Computed values

With r2SCAN+rVV10, we obtain for Pd2CrO6 [P-1] (at 600 K) a lattice thermal conductivity of 9.6 W/(m K), an isotopically pure lattice thermal conductivity of 9.7 W/(m K), a lattice thermal conductivity in 100 nm grains of 7.3 W/(m K), a lattice thermal diffusivity of 2.8 mm²/s, an isochoric heat capacity of 3.40 MJ/(m³ K) and a heat capacity weighted anharmonic linewidth percent of frequency of 3.1.